Calculated properties

rev-vdW-DF2 gives the MoNF3 adsorbate on the mixed molybdenum/nitrogen termination of beta-Mo2N(001) (remark: this method missed its lab check) a formation energy (against Mo(s), HF(g), NH3(g) and H2(g)) of -4.20 eV.

scalar-relativistic r²SCAN gives the Co–Rb pair (neutral atoms, isolated) (interaction energy as a fraction of the bare internuclear repulsion, lowest state identified) (remark: not checked against measurements) a screening function (0.6 Å apart) of 0.0378, a screening function (0.7 Å apart) of 0.0257 and a screening function (0.8 Å apart) of 0.0167.

harmonic transition-state theory on r²SCAN+rVV10//rev-vdW-DF2 gives the reaction SiN(CH3)2* + H* → HN(CH3)2* + Si* on Si-terminated TiSi(210) (axes b < c < a) (remark: the same calculation in rev-vdW-DF2 missed its lab check on barriers; the saddle is only one stage's, and another may be higher; DFT didn't follow the whole path) a log10 of the forward rate constant in s⁻¹ (200 °C, per site at unit coverages) of 0.4, a log10 of the forward rate constant in s⁻¹ (300 °C, per site at unit coverages) of 2.7, a log10 of the forward rate constant in s⁻¹ (400 °C, per site at unit coverages) of 4.3 and a log10 of the backward rate constant in s⁻¹ (300 °C, per site at unit coverages) of 2.4.

HSE06-D3(BJ)//r²SCAN+rVV10 predicts that HfCl4 adsorbed on a full inhibitor layer of iodoethane (bound by EtI → C2H5* + I*; 1.7 per nm²) on a-HfO2 (6.7 OH/nm²) (1.19 nm² supercell) (remark: not checked against measurements; includes a rearrangement of the surface; one patch of a glass that a learned potential made) has a molecular adsorption energy (negative if bound) of -1.91 eV.